We ran r²SCAN+rVV10 on AgHg2BSe4 (space group I-4) and found that its principal EFG component V_zz at the B site is -0.03 ×10²¹ V/m², its modulus of the boron nuclear quadrupole coupling e²Qq/h is 0.029 MHz and its B NQR frequency ν_NQR (highest line) is 0.015 MHz.